formula  system  method  remark  ⁷¹Ga quadrupolar coupling constant C_Q [MHz]  asymmetry parameter of the nuclear quadrupole interaction
amorphous InGaZnO4  Ga atom (bonded to 4 O; 3.96 Å from the defect) at an O vacancy holding one H (charge +1; as H on metal; the missing O was bonded to 2 Ga and 1 Zn; nearest metals Zn at 2.2 Å, Ga at 2.2 Å, Ga at 2.4 Å, Zn at 2.8 Å and Ga at 3.2 Å)  r²SCAN  such values missed their lab check; a learned potential made the glass  -11.5  0.33